DFT results

ZrTi<sub>3</sub>V<sub>2</sub>C<sub>6</sub> (space group C2/m) by BLYP => electronic DOS in a window of about ±0.4 eV centered on the Fermi energy 0.372 states/eV per atom